Crystal, Space group, System, Method, Calculated bandgap energy [eV]
CsBiSSe, R3m, "(0001) plane strained biaxially by +1.6%, remaining dimensions unchanged", HSE06 hybrid DFT, 1.6